Calculations on ordered Cd0.5Hg0.5Te [P3m1, trigonal] with DFT (r2SCAN) yield a cell parameter a of 4.638 angstrom and a cell parameter along the c axis of 22.82 angstrom.

Calculations on Mg2CdZn3S6 [P31m, trigonal] with GLLB-SC yield an electron band mass of 0.23 m_e.

Calculations on Cs2K4IBr5 [Cmmm, orthorhombic] with MS-PBEl (remark: doubtful: it includes the strain energy of another functional's geometry) yield an energy relative to the composition-weighted average of CsK2Br3 and CsK2I3 in their I4/mmm forms of 15.09 meV/atom.

Calculations on bromine at the sulfur position in La8AsTe4S3 [R-3m, rhombohedral] (on 1 of 6 sublattice sites) with DFT (r2SCAN) yield a cell parameter a of 8.760 angstrom, a cell parameter along the c axis of 22.03 angstrom, an avg. dopant–NN distance (6 neighbors) of 3.121 angstrom and a relative change in volume per atom of 0.774 %.

Calculations on the TiTaMoAl(110) surface [P4mm, tetragonal] (4.6 Å thick) with hybrid DFT (HSE06) yield a WF of 4.97 eV.

Calculations on the Pd2P(110) surface [Fm-3m, cubic] (10.0 Å thick) with hybrid DFT (HSE06) (remark: doubtful: it includes the strain energy of another functional's geometry) yield a γ_surf of 0.73 J m-2.

Calculations on the YPd2Zn4(100) surface [P4_2/mnm, tetragonal] (7.3 Å thick) with PET-OMat-S (machine-learned potential) yield a γ_surf of 1.21 J m-2.

Calculations on a neutral Al-on-Zn antisite in PtZn2Al [P63/mmc] (32-atom cell, from the pure elements) with DFT (PBEsol) yield a formation enthalpy of -0.55 eV.

With hybrid DFT (HSE06), we obtain for the (100) surface of Zr3Ta2C5 [C2/m] (14.0 Å film) a calculated electronic band gap of 0.00 eV.

Calculations on the VCo4Ga3(100) surface [I4/mmm, tetragonal] (4.0 Å thick) with DFT (PBEsol) yield a γ_surf of 1.93 J m-2.

Calculations on platinum at the nickel position in NiAlS2 [I-42d, tetragonal] (with 25% platinum) with DFT (r2SCAN) yield a total magnetic moment per cell of 4 μB.

With r2SCAN+rVV10, we obtain for PbBi2TeSe3 [P2/m, monoclinic] an electron band mass of 0.15 m_e.

Calculations on tin at the magnesium position in MgYZn4 [P6/mmm, hexagonal] (on 1 of 6 sublattice sites) with DFT (r2SCAN) yield an electronic DOS in a window of about ±0.4 eV centered on the Fermi energy of 0.413 states/eV per atom.

Calculations on UFe8Al4 [C2/m, monoclinic] with LDA+SOC (remark: doubtful) yield an electronic DOS in a window of about ±0.4 eV centered on the Fermi energy of 1.277 states/eV per atom, a largest on-site spin moment of 1.557 μB and a largest magnitude of the atomic orbital moment μL of 0.682 μB.

With DFT (r2SCAN), we obtain for the Nb4VRu(101) surface [P4/mmm, tetragonal] (9.0 Å thick) an electronic DOS in a window of about ±0.2 eV centered on the Fermi energy of 0.876 states/eV per atom.

Calculations on phosphorus at the sulfur position (site 2 of 3) in BeY3CrS7 [P6_3, hexagonal] (on 1 of 14 sublattice sites) with PBEsol+DMFT (remark: not the ground state) yield a highest long-lived on-site d-electron moment in the paramagnetic (PM) phase of 2.916 μB and a largest instantaneous d-shell magnetic moment of 3.206 μB.